Calculated properties

Calculations on the aqueous oxidation of the Si-Si bond of SiF3-SiH3 (a cluster model of silicon) by HO2⁻ (3 further explicit waters, etchant at 1 mol/L, multistep oxidation) with ωB97M-V/SMD//B3LYP-D4 (remark: this method missed its lab check) yield an electronic energy of the third intermediate relative to the separated reactants (adduct) of -119.7 kJ/mol and an electronic energy of the fourth transition state relative to the separated reactants (Si-O forms, Si-Si breaks, O-O breaks and H transfer) of -70.7 kJ/mol.